Calculated properties

We ran r2SCAN+D3(BJ) on a 2D sheet of tetragonal CdTeMoO<sub>6</sub> in P-42<sub>1</sub>m, tetragonal (2-layer) and found that its CBM depth below vacuum is 4.9 eV.